formula, symmetry, method, result
intermetallic Fe4RhPd4, "I4/mmm, No. 139", SOGGA, average DOS within approximately ±0.4 eV of the Fermi level 1.003 states/eV per atom; spin polarisation near the Fermi level -52.80 %; maximum atom-resolved spin moment 3.039 Bohr magnetons
intermetallic Ta5Cu, "P-1, No. 2", r2SCAN+SOC, average DOS within approximately ±0.4 eV of the Fermi level 0.844 states/eV per atom